DFT results

PBEsol gives tetragonal intermetallic Sc<sub>3</sub>Ru<sub>2</sub>Ga (space group P4/mmm, #123) a heat of formation of -0.63 eV atom⁻¹.
PET-MAD-S 1.6 (machine-learned potential) gives monoclinic indium aluminum phosphide In<sub>5</sub>AlP<sub>6</sub> (space group C2/m, #12) a heat of formation of -0.13 eV atom⁻¹.
r2SCAN gives tetragonal yttrium manganese copper phosphide YMnCuP<sub>2</sub> (space group I-4m2, #119) (remark: not the ground state; doubtful: it relaxed to a cell whose proportions differ from the given one's by over 8%) a heat of formation of -0.82 eV atom⁻¹.
r2SCAN predicts that rhombohedral KGeP (space group R3m, #160) has a heat of formation of -0.38 eV atom⁻¹.
MACE-MPA-0 (machine-learned potential) gives A15 V<sub>3</sub>Ir a heat of formation of -0.49 eV atom⁻¹.
rVV10 predicts that monoclinic lanthanum bismuth telluride La<sub>4</sub>Bi<sub>3</sub>Te (space group P2/c, #13) (remark: doubtful: it includes the strain energy of another functional's geometry) has a heat of formation of -1.18 eV atom⁻¹.
PBEsol predicts that cubic intermetallic Au<sub>2</sub>CoSn (space group F-43m, #216) has a heat of formation of 0.17 eV atom⁻¹.
PBEsol gives tetragonal BeNa<sub>2</sub>GeO<sub>4</sub> (space group I-4, #82) a heat of formation of -2.06 eV atom⁻¹.
MACE-MPA-0 (machine-learned potential) gives monoclinic tungsten manganese selenide WMnSe<sub>4</sub> (space group C2/m, #12) (remark: doubtful: it includes the strain energy of another functional's geometry) a heat of formation of -0.38 eV atom⁻¹.
r2SCAN gives BaLi4Sb2 (space group R-3m) a heat of formation of -0.94 eV atom⁻¹.
r2SCAN gives trigonal NbSn<sub>4</sub>S<sub>6</sub>Se<sub>4</sub> (space group P3m1, #156) (remark: doubtful: it includes the strain energy of another functional's geometry) a heat of formation of -0.56 eV atom⁻¹.
rVV10 predicts that PdTe2Br6 (space group P-1) has a heat of formation of -0.57 eV atom⁻¹.
LDA gives CuSnZn2O4 (space group Imm2) (remark: doubtful: it includes the strain energy of another functional's geometry) a heat of formation of -1.13 eV atom⁻¹.
PET-MAD-S 1.6 (machine-learned potential) predicts that monoclinic intermetallic Pt<sub>3</sub>AgAu (space group Cm, #8) (Cm order) has a heat of formation of -0.02 eV atom⁻¹.
LDA predicts that cubic cesium sodium iridium oxide Cs<sub>2</sub>NaIrO<sub>6</sub> (space group Fm-3m, #225) (remark: doubtful: it includes the strain energy of another functional's geometry) has a heat of formation of -1.34 eV atom⁻¹.
HSE06 gives monoclinic tantalum vanadium molybdenum carbide Ta<sub>3</sub>VMoC<sub>5</sub> (space group Cm, #8) a heat of formation of -0.51 eV atom⁻¹.
r2SCAN+D3(BJ) gives trigonal Nb<sub>2</sub>Pt<sub>3</sub>S<sub>6</sub>Se<sub>4</sub> (space group P3m1, #156) a heat of formation of -0.71 eV atom⁻¹.
SevenNet-l3i5 (machine-learned potential) predicts that monoclinic ordered LaTa<sub>0.5</sub>Nb<sub>0.5</sub>O<sub>4</sub> (space group C2, #5) has a heat of formation of -3.18 eV atom⁻¹.
r2SCAN gives cubic tantalum sulfide TaS<sub>2</sub> (space group Pa-3, #205) (remark: doubtful: it includes the strain energy of another functional's geometry) a heat of formation of -0.76 eV atom⁻¹. As measured, TaS2 (phase not stated) has a formation enthalpy of -354 kJ/mol (298.15 K).
r2SCAN predicts that monoclinic Na<sub>2</sub>H<sub>2</sub>Te (space group C2/c, #15) has a heat of formation of -0.65 eV atom⁻¹.
PBEsol predicts that tetragonal intermetallic HfPtMn (space group I4mm, #107) has a heat of formation of -0.48 eV atom⁻¹.
PBEsol gives orthorhombic intermetallic V<sub>2</sub>CuGa (space group Ama2, #40) a heat of formation of -0.01 eV atom⁻¹.
rMS-RPBEl predicts that Nb6ON5 (space group I4/mmm) has a heat of formation of -0.77 eV atom⁻¹.
r2SCAN+D3(BJ) predicts that triclinic C<sub>7</sub>H<sub>6</sub>IN<sub>3</sub>O<sub>4</sub>S<sub>2</sub> (space group P1, #1) has a heat of formation of -0.33 eV atom⁻¹.
rev-vdW-DF2 predicts that triclinic C<sub>4</sub>H<sub>5</sub>BrIN<sub>3</sub> (space group P-1, #2) has a heat of formation of -0.14 eV atom⁻¹.
LDA gives tetragonal ordered Cd<sub>0.5</sub>Hg<sub>0.5</sub>S<sub>0.5</sub>Se<sub>0.5</sub> (space group I-4m2, #119) a heat of formation of -0.42 eV atom⁻¹.
PBEsol gives monoclinic vanadium tantalum carbide VTa<sub>5</sub>C<sub>6</sub> (space group C2/m, #12) a heat of formation of -0.62 eV atom⁻¹.
HSE06 predicts that monoclinic Ti<sub>2</sub>SnS<sub>4</sub>Te<sub>2</sub> (space group Cm, #8) (remark: doubtful: it includes the strain energy of another functional's geometry) has a heat of formation of -0.88 eV atom⁻¹.
BLYP gives orthorhombic intermetallic Y<sub>4</sub>CdAuZn<sub>2</sub> (space group Pmm2, #25) (remark: doubtful: it includes the strain energy of another functional's geometry) a heat of formation of -0.52 eV atom⁻¹.
RPA@PBEsol gives cubic intermetallic CoNi (space group Pm-3m, #221) (remark: doubtful: it includes the strain energy of another functional's geometry) a heat of formation of 0.11 eV atom⁻¹.
PBEsol predicts that HfZrTaNbSn2 (space group Ama2) has a heat of formation of -0.37 eV atom⁻¹.
RPA@r2SCAN predicts that trigonal ordered Ga<sub>0.5</sub>Al<sub>0.5</sub>N (space group P-3m1, #164) has a heat of formation of -0.92 eV atom⁻¹.